First-principles data

Pt3Au2Cu intermetallic, (100)-oriented film, thickness ≈ 9 Å, indices referred to the ordered cell, Ni substituted for the outermost Au
functional: PBEsol
work function: 5.02 eV